ScAl3 [#221], randomly distributed substitutional Zr on Sc sites, defect-to-lattice-site ratio 5.8:100, corresponding to 23% of the scandium positions by PBEsol → r.m.s. atomic displacement √⟨u²⟩ relative to the lattice sites 0.01 angstrom, ε_max, largest principal strain against the volume-matched perfect crystal, in any cell, ±2 pp 0.1 %
gaseous Fe(CO)4(NMe3), name: tetracarbonyl(trimethylamine)iron by ωB97M-V//ωB97X-D3(BJ) → Fe 3d contribution to the orbital from which the electron is removed in vertical ionisation 61 %, C 2p contribution to the orbital from which the electron is removed in vertical ionisation 18 %, O 2p contribution to the orbital from which the electron is removed in vertical ionisation 13 %, C 2s contribution to the orbital from which the electron is removed in vertical ionisation 4 %, √⟨r²⟩ of the orbital emptied upon vertical ionization 1.5 angstrom
dissociation of adsorbed (CH3)2NNH2 into adsorbed CH3N(CH2)NH2 and H on O-precovered Mo(110) (10.7 O atoms per nm²), cell cross-section 1.12 nm^2 by harmonic transition-state theory on optB88-vdW//rev-vdW-DF2 (remark: the same calculation in rev-vdW-DF2 missed its lab check on clean surfaces' barriers; the layer has a lower arrangement that the search missed; the barrier may be too high, as the path starts above the reactants' lowest state; the layer rearranges into a higher form than its reference, and a lower one may exist; any barrier to entering the layer is left out; may be too fast, as any rise to the separated fragments isn't counted) → log10(reaction probability per collision from the gas) at 300 °C, site blocking by the layer ignored -2.3
clean Ta-terminated θ-TaN(0001), ordered monolayer of the amine C4H11N (R-NH2 → RNH2*, R = butyl), surface density 3.84 molecules per nm², 2 in each cell by BEEF-vdW on rev-vdW-DF2 geometries (remark: not checked against measurements) → work function of the bare surface 5.25 eV
hydroxylated rutile SnO2(110), with 4.7 terminal OH and 4.7 bridging OH per nm², ordered monolayer of the silanetriol C18H40O3Si (O-H* + R-Si(OH)3 → O-Si(OH)2R* + H2O, R = octadecyl), surface density 3.11 molecules per nm², 2 in each cell by rev-vdW-DF2 (remark: this kind of calculation missed its lab check; sensitive to the slab's thickness; such tilts were far too large; the silanes aren't cross-linked) → tail tilt ⟨θ⟩ from the surface normal 57.5 deg
amorphous In-Ga oxide (In:Ga = 1:5), O atom (bonded to 3 Ga at 1.81 to 1.95 Å), defect-free, quenched sample 4 by r2SCAN (remark: such values missed their lab check; a learned potential made the glass) → oxygen-17 quadrupolar coupling C_Q 4.75 MHz, η (EFG) 0.60
2H-MoS2, C_S–Ti_Mo center, 2H polytype, at the measured lattice, charge 0, Cs symmetry, local vibrational mode: the highest of 3 by PBEsol → harmonic frequency 651 cm-1
chemisorbed H atom on acac-modified Ir(211) (ligand density 1.6 nm⁻²), 1.82 nm² cell, acac: acetylacetonate by RPBE//rev-vdW-DF2 (remark: the same calculation in rev-vdW-DF2 missed its lab check on clean surfaces; the layer has a lower arrangement that the search missed; the search may have missed a lower arrangement of the layer) → H2(g)-referenced formation energy -0.62 eV
gas-phase abstraction Ti(CH3)2Cp2 + OH → Ti(CH2)(CH3)Cp2 + H2O by ωB97X-D3(BJ) → ΔS_rxn at 298 K and 1 bar 13.2 J/(mol K), zero-point energy correction to the reaction enthalpy -0.5 kJ/mol
single carbon adatom on the bare NiSi(010) surface indexed in the Pnma setting with b as the smallest lattice parameter by RPBE (remark: not checked against measurements; the thin slab distorts; the surface is metastable, as it has a lower form) → adsorption energy referenced to the isolated gas-phase atom (negative if bound) -6.244 eV
gas-phase abstraction Ru(PhEt)(chd) + F → Ru(cyclo[C(CHCH3)CHCHCHCHCH])(chd) + HF, PhEt: ethylbenzene, chd: 1,3-cyclohexadiene by transition-state theory with Eckart tunneling on PBE0-D3(BJ)//ωB97X-D3(BJ) (remark: not checked against measurements; in ωB97M-V at 300 °C it's limited by collisions, so only an upper bound; overstated, as the saddle lies below the reactants) → decadic logarithm of the reaction rate constant in cm³ per molecule per second at 100 °C in the high-pressure limit -9.3, decadic logarithm of the reaction rate constant in cm³ per molecule per second at 200 °C in the high-pressure limit -9.2, decadic logarithm of the reaction rate constant in cm³ per molecule per second at 300 °C in the high-pressure limit -9.2, decadic logarithm of the reaction rate constant in cm³ per molecule per second at 400 °C in the high-pressure limit -9.2
4H-SiC [P63mc], Mg on Si's site next to interstitial C, in its lowest form at each charge by DD-r2SCAN (remark: not checked against measurements) → relaxation volume ΔV_rel of the -1 charge state, Fermi energy at the valence band edge 17.8 Å³, relaxation volume for q = -1, EF at the CBM 17.3 Å³, slope of defect formation energy vs. (001) biaxial tensile strain, charge state -1, Fermi level at VBM -506 meV/%, strain sensitivity of the defect formation energy under [100] uniaxial tensile stress, signed minimum over orientations (q = -1, Fermi level at VBM) -349 meV/%, max. dE_f/dε over orientations (uniaxial stress ∥ [100], tensile ε > 0, q = -1, EF = E_VBM) -128 meV/%